DFT-HSE06 run on zinc-blende AlP, substitutional As on the Al site finished: zero-phonon energy for electron capture at a centre of charge +2 = 1.33 eV, lattice reorganization energy λ (e⁻ capture, initial q = +2) = 0.28 eV, mean energy of the phonons coupled to electron capture by a center of charge +2 = 43 meV, Huang–Rhys factor (lower bound) for electron capture in the +2 charge state = 6.5, classical energy barrier to non-radiative electron capture by the defect in charge state +2 = 0.98 eV, peak photon energy emitted if electron capture by the +2 charge state is radiative = 1.05 eV
LC-ωPBE-D3(BJ)/SMD//B3LYP-D4 with no outer waters run on aqueous conversion of [Ca(OH)2(H2O)6] (distorted dodecahedral, singlet) to [Ca(OH)2(H2O)4] (octahedral, singlet), water in the balanced reaction taken as liquid (remark: not checked against measurements) finished: standard Gibbs energy change (ΔG°, 25 °C) = -1.3 kJ/mol
r²SCAN-D4//ωB97X-D3(BJ) run on e + GeH2(C2H3) → GeH2 + C2H3⁻ (dissociative attachment, gas phase) (remark: not checked against measurements) finished: thermodynamic threshold (T = 0 K) = 2.15 eV
DFT-r2SCAN run on zircon-type ZrSiO4, migration of the P interstitial, path: the lowest for long-range travel along one line, charge -1 (remark: a rival form or path lies close; not checked against measurements) finished: lowest eigenvalue of the saddle-point elastic dipole tensor relative to the orientation-averaged ground state (positive for lattice expansion) = -10.9 eV, intermediate principal value of the saddle-point elastic dipole tensor relative to the orientation-averaged ground state (positive = expansive) = -3.0 eV, largest principal value of the saddle-point elastic dipole tensor relative to the orientationally averaged ground-state dipole tensor (positive for lattice expansion) = 7.3 eV
DFT-r2SCAN run on wurtzite AlN with Mg on 8.33% of the cation sites and Zr on 8.33% of the cation sites, (0001) film at +1% biaxial strain, one quasi-random Al40Mg4Zr4N48 cell, single domain (remark: the same calculation in r2SCAN+rVV10 missed its lab check) finished: d33,f along the film normal = 7.58 pm/V
DD-r²SCAN run on alpha-Al2O3 (No. 167), substitutional Se on the O site, N↑ − N↓ equivalent to 0 μB at q = +2 and 1 μB at q = +1 (remark: one charge is never the lowest (negative U); a lower electronic state was found; one vibration describes it poorly; such barriers missed their lab check, and real ones can be far lower) finished: Eb (Marcus), electron capture, q = +2 = 1.56 eV
rev-vdW-DF2 run on pristine (111) face of Cu2O, ordered monolayer of the phosphonic acid C11H25O3P (R-PO(OH)2 → RPO3H* + H*, R = undecyl, H* on a surface anion), 1-molecule cell, 3.23 molecules/nm² (remark: this kind of calculation missed its lab check; such changes were mostly too negative; a non-stoichiometric surface may be more stable; includes a rearrangement of the surface) finished: work function change upon coating (vacuum level shift, no band bending) = -0.85 eV
ωB97M-V//r²SCAN+rVV10 run on adsorbed H2O2 on the Si0.5Ge0.5(100)-2×1 surface with singly Cl-terminated dimers (one Cl per dimer atom), coverage 0.82 per nm², reacted: split into 2 × OH (on Si), 1 O-O bond opened (remark: not checked against measurements; one random arrangement of the alloy; other products may be lower) finished: adsorption energy with surface reaction, referenced to the gas-phase molecule (exothermic negative) = -4.56 eV
r²SCAN+rVV10 run on wurtzite GaN containing 25 at.% iron relative to total cations, fully relaxed Ga36Fe12N48 supercell, one special quasi-random structure (remark: an electronic state is unsure) finished: ECN(Ga) = 4.0, average first-shell bond length of Ga = 1.945 Å, ECN(Fe) = 4.0, average first-shell bond length of Fe = 1.971 Å, ECN(N) = 4.0, average first-shell bond length of N = 1.951 Å
LAK with a full core hole on r²SCAN geometries run on In-Ga-Zn oxide (amorphous, 4:1:1 metal atomic ratio), O atom (neighbours In at 2.06 Å (which has 6 O), In at 2.08 Å (6 O), In at 2.11 Å (6 O)), melt-quench model no. 3, without defects, 1 eV smearing, energy calibration from the experimental ZnO peak position (remark: such values missed their lab check; a learned potential made the glass) finished: rising-edge energy at 0.25 Mb in the O K-edge absorption spectrum = 531.25 eV, O K-edge absorption centroid position in the 528–548 eV window = 538.27 eV, O K-edge XANES peak energy (peak 1 of 2) = 532.9 eV, O K-edge XAS peak position (peak 2 of 2) = 539.0 eV
HSE06//r²SCAN+rVV10 run on amorphous HfO2 with 6.7 OH per nm², after adsorbing 6.7 HF per nm², 1.20 nm² cell (remark: a rebuilt layer, which a real surface needn't reach; one patch of a glass that a learned potential made) finished: change in vacuum level on surface modification, aligned to the potential in the slab interior = 0.94 eV
RPBE//rev-vdW-DF2 run on loss of one O atom from adsorbed CCO to the Mo(321) surface, leaving C2* and O* finished: ETS − EIS, with the adsorbed reactant as initial state = 0.29 eV
DFT-r2SCAN run on amorphous InGaZnO4 of low density (5.53 g/cm³), In atom (bonded to 5 O at 2.04 to 2.29 Å), defect-free, quenched sample 2 (remark: such values missed their lab check, which had only other elements; a learned potential made the glass) finished: indium-115 quadrupolar coupling C_Q = 373 MHz, asymmetry parameter of the nuclear quadrupole interaction = 0.66
PBEsol + Boltzmann transport with a constant mean free path run on AuTl2 (I4/mcm), r2SCAN structure (remark: the same calculation in r2SCAN missed its lab check) finished: initial slope dρ_H/dB of the ordinary Hall resistivity for B ∥ a at 295 K (negative if electron-like) = -3.29 ×10⁻¹⁰ m³/C, ordinary part of the weak-field Hall coefficient at 295 K for H//c (RH < 0 if electron-like) = -1.15 ×10⁻¹⁰ m³/C, ordinary RH at 295 K (low-field limit, directional average, negative if electron-like) = -2.58 ×10⁻¹⁰ m³/C
PBEsol (partly with r²SCAN force constants) + T-matrix and Boltzmann transport run on β-Ga2O3 (C2/m), C on O's site, threefold (two tetrahedral Ga neighbors) O site, charge +4, C relaxed off the site, like an interstitial beside a vacancy, no free-carrier scattering, 1e20 defects/cm³, 300 K, relaxation-time approximation (remark: the same calculation in r2SCAN missed its lab check on dopants that give free carriers; the defect's scattering is probably a little low; rough, as an atom is too loosely held to be harmonic) finished: upper cutoff frequency for 50% of the cumulative phonon thermal conductivity = 2.0 THz, phonon mean free path (MFP) at which cumulative κ reaches 50% of the total = 24 nm
r²SCAN-D4//ωB97X-D3(BJ) run on gas-phase dissociative ionization e⁻ + Hf(OiPr)2 → Hf(OiPr) + OiPr⁺ (rearranged) + 2 e⁻ (remark: not checked against measurements) finished: thermodynamic threshold (T = 0 K) = 10.61 eV
DFT-HSE06 run on interstitial-type O defect near the boundary of non-crystalline Al2O3 on non-crystalline InGaZn4O7, depth of 2.5 Å in amorphous InGaZn4O7 from interface 2, 3 In neighbor(s) in charge state 0, 3 In neighbor(s) in charge state -2 (remark: one site in one model; shallow levels aren't counted; includes a wider rearrangement of the stack; the defect moves or rebonds away from this site) finished: stable defect charge at EF − EV = 0, with EV that of a-InGaZn4O7 = 0.00 e, q at EF = E_CBM of amorphous InGaZn4O7 = -2 e
optB88-vdW//r²SCAN+rVV10 run on Ru(0001) (clean surface), reaction Ru(tmm)(CO)3 → Ru(tmm)(CO)2* + CO* (Ru(tmm)(CO)3 = tricarbonyl(trimethylenemethane)ruthenium) at a full inhibitor layer of aniline (bound by aniline → C6H6N* + ½ H2; 1.9 per nm²), less one molecule per cell,, 1.57 nm² surface unit cell (remark: not checked against measurements) finished: energy of the transition state with respect to the separated reactants = -3.19 eV, activation energy Ea referenced to the adsorbed state = -0.01 eV, transition-state energy difference between the inhibited and uninhibited surfaces (inhibited − uninhibited, each at its best site) = -0.04 eV, reaction energy before product desorption, relative to the separated reactants = -3.38 eV
DFT-r2SCAN run on MgO (Fm-3m), vacancy of O next to a vacancy of O, in its lowest form at each charge (remark: not checked against measurements) finished: ΔV_rel (q = +1, EF = EV) = 4.7 Å³, defect relaxation volume in charge state +1 at EF = E_CBM = 14.5 Å³
DFT-r2SCAN run on tausonite (SrTiO3), Fe interstitial defect (remark: this charge state isn't settled) finished: minimum Fe–O interatomic distance in charge state +2 = 1.88 Å, minimum Fe–O interatomic distance in charge state +1 = 1.89 Å
transition-state theory on r²SCAN-D4//PBE0-D3(BJ) run on gas-phase reaction WCl4 + NH3 → WCl3(NH2) + HCl (remark: not checked against measurements; the saddle lies below the separated products; the barrier from the reactants' complex may be much higher) finished: common logarithm of the pseudo-unimolecular rate constant in s⁻¹ at 200 °C with the co-reactant at 100 Pa = -1.9, common logarithm of the pseudo-unimolecular rate constant in s⁻¹ at 300 °C with the co-reactant at 100 Pa = -0.9, common logarithm of the pseudo-unimolecular rate constant in s⁻¹ at 400 °C with the co-reactant at 100 Pa = -0.2
RPBE on rescaled rev-vdW-DF2 geometries run on substitutional Cl at the Al site 2.1 Å below the Al/Ru-terminated RuAl(110) surface (remark: the same calculation in rev-vdW-DF2 missed its lab check on pure metals) finished: E_sub (Cl from HCl(g) − ½H2(g), Al to Al(s)) = 5.28 eV, energy of the impurity at this site relative to the same kind of site 4.2 Å deep (negative means more stable here) = -0.14 eV
r²SCAN+rVV10 run on pseudomorphic V/Ni(111) finished: min(ε1, ε2) of the film vs its own bcc (110), tensile positive = -17.6 %, higher principal coherency strain in the film, against its own bcc (110) (positive if tensile) = 0.9 %, epitaxial strain relative to fcc (111) at the same volume per atom (positive = tensile) = -7.5 %
CCSD(T)//ωB97X-D3(BJ) run on the gas-phase dissociation AlMe2(GeH3) → AlMe(GeH3) + CH3 (remark: not checked against measurements) finished: 0 K bond dissociation energy = 3.47 eV
ωB97M-V//ωB97X-D3(BJ) run on gaseous SeMe(SH), name: methyl(sulfanyl)selenium (remark: not checked against measurements) finished: vertical ionization potential = 8.86 eV, adiabatic ionisation potential (AIP) = 8.25 eV, adiabatic electron affinity EA_ad = 0.63 eV, vertical photodetachment energy of the anion = 2.00 eV
rev-vdW-DF2 run on Ti(NH3)Cp adsorbed on N/Ti-terminated TiN(100) finished: q_Bader(ads) = 0.43 e, change in work function due to adsorption of one adsorbate per 1.07 nm² = -0.46 eV, harmonic ν_max of the adsorbate = 3380 cm-1
transition-state theory on optB88-vdW//r²SCAN+rVV10 (no better than guessing on published processes) run on clean Co(0001) vs. amorphous SiO2 with 4.1 OH/nm², initial uptake of tricarbonyl(trimethylenemethane)ruthenium after the inhibitor acetylacetone (enol) (100 Pa; a layer with a one-molecule gap in each cell wherever it stays), precursor pressure of 10 Pa (remark: r2SCAN+rVV10 missed its lab check on sticking probabilities; first steps on ideal surfaces, not a film's selectivity; one patch of a glass that a learned potential made; the reference surface relaxed to a lower form; the slab has a lower form; this approach missed its lab check on selectivity; uptake on Co(0001) may be too high) finished: log10 of the ratio of the uptake rate on Co(0001) to that on SiO2 at 150 °C = 4.6
rev-vdW-DF2//r²SCAN+rVV10 run on hydroxylated α-cristobalite SiO2(101) with 4.9 single silanols per nm², etch step (*NH)3SiF + CH3F(g) → (*NH)2SiF2 + *NH(CH3) (CH3F breaking the Si-N back bond; NH in place of three of the site's O neighbours), surface unit cell of 1.63 nm² (remark: not checked against measurements) finished: adsorption energy of the unreacted molecule (negative = exothermic) = -0.33 eV, reaction energy referenced to the separated reactants = -0.41 eV
DFT-r2SCAN run on amorphous In-Ga-Zn oxide (In:Ga:Zn = 1:1:4), O atom (bonded to 1 Ga and 3 Zn; 2.98 Å from the defect) at interstitial H (charge -1; as H on metal; nearest metals Ga at 1.6 Å, In at 2.2 Å, Zn at 2.5 Å, In at 3.4 Å and Ga at 3.5 Å) (remark: such values missed their lab check; a learned potential made the glass; usually not the lowest form at this charge; includes a lasting rearrangement of the glass) finished: C_Q(¹⁷O) = 2.42 MHz, asymmetry parameter of the nuclear quadrupole interaction = 0.82
r²SCAN+rVV10 run on free-standing monolayer h-BN with a four-atom hole (one N and its three neighbours) whose 6 rim atoms are O-substituted, plus one adsorbed Mn atom, relaxed adsorption geometry finished: Mn Bader charge = 0.09 e, local magnetic moment on the Mn atom from Hirshfeld partitioning = 5.01 Bohr magnetons, total magnetization = 5 Bohr magnetons, minimum Mn–O distance = 3.40 Å, minimum Mn–B distance = 3.68 Å
DFT-r2SCAN run on tetragonal (P42/nmc) ZrO2:Sc with Sc at a cation-site fraction of 6.25% and compensating V_O at an O-site fraction of 1.56%, epitaxially strained to the (111) plane of the polar phase at +1% biaxial strain, in its own lowest-energy orientation, single Zr30Sc2O63 SQS (remark: not checked against measurements) finished: shortest pseudocubic lattice parameter = 5.108 Å, intermediate axis length of the pseudocubic unit cell = 5.112 Å, max(apc, bpc, cpc) = 5.226 Å
transition-state theory on HSE06-D3(BJ)//r²SCAN+rVV10 run on amorphous Si3N4, surface groups: 4.3 NH2/nm² + 4.3 NH/nm², reaction RuO4 → RuO4* (in which the surface's Si-N bond parts) at a full inhibitor layer of butanoic acid (bound by nPrCOOH + NH2* → C4H7O2* + NH3; 4.3 per nm²), A = 1.16 nm², P = 10 Pa (remark: not checked against measurements; from a constrained structure, not a true saddle; its edge-sharing tetrahedra may be unusually reactive; its electronic state is in doubt; one patch of a glass that a learned potential made; the slab has a lower form; with estimated vibrations) finished: log10 of the surface reaction rate constant relative to the adsorbed state, k in s⁻¹, T = 250 °C = -35.2